{"formula": "amorphous InGaZnO_x (In/Ga/Zn molar ratio 1/2/1)", "case": "O atom (bonded to 1 In and 2 Ga; to 1 In, 2 Ga and 1 Zn without the defect; 2.00 Å from the defect) at an O vacancy (charge 0; the missing O was bonded to 2 Ga and 2 Zn; nearest metals Ga at 1.3 Å, Zn at 1.8 Å, Zn at 2.0 Å, Ga at 2.4 Å and Ga at 3.2 Å)", "xc": "HSE06 on r2SCAN geometries", "remark": "such values missed their lab check; a learned potential made the glass; includes a lasting rearrangement of the glass", "¹⁷O NMR quadrupolar coupling parameter C_Q [MHz]": 5.59}
{"formula": "fluorine-doped GeO2 in the rutile (P42/mnm) structure (F on 2.08% of O sites, 1.5×10²¹ F atoms per cm³)", "case": "periodic array of neutral dopants, at the undoped r2SCAN lattice, no spin-orbit coupling", "xc": "HSE06 on r2SCAN geometries", "remark": "not checked against measurements", "Fermi velocity relative to that of the undoped band, corrected for supercell zone folding": 1.02, "spectral weight of the band crossing E_F after unfolding [%]": 97, "relative F weight in the band's Fermi-surface states [%]": 1.0, "host band weight on the substitution site before doping (at the Fermi surface) [%]": 0.9}
{"formula": "amorphous InGaZnO_x (In/Ga/Zn molar ratio 1/3/6)", "case": "O atom (bonded to 2 Ga and 2 Zn at 1.90 to 2.26 Å), defect-free, quenched sample 5", "xc": "HSE06 on r2SCAN geometries", "remark": "such values missed their lab check; a learned potential made the glass", "¹⁷O NMR quadrupolar coupling parameter C_Q [MHz]": 2.71}
{"formula": "amorphous In2O3", "case": "O atom (bonded to 4 In at 2.11 to 2.41 Å), defect-free, quenched sample 6", "xc": "HSE06 on r2SCAN geometries", "remark": "such values missed their lab check; a learned potential made the glass", "¹⁷O NMR quadrupolar coupling parameter C_Q [MHz]": 4.00}